Calculated properties

## 4H-SiC (P63mc), Si on the C site complexed with Si on the C site (SiC–SiC), 4H polytype, charge +1, spin 1/2, on the hexagonal site of C and the hexagonal site of C, about Cs symmetry, nucleus: C with 4 Si at 1.87 to 1.90 Å, 3.22 Å from the atom with the most spin, mean of 2 alike
r²SCAN on HSE06 geometries results
remark: in a test radical the isotropic part was over 25% off the all-electron value
isotropic HFCC for ¹³C: 24.9 MHz
b(¹³C) (where A∥ = a + 2b): 10.7 MHz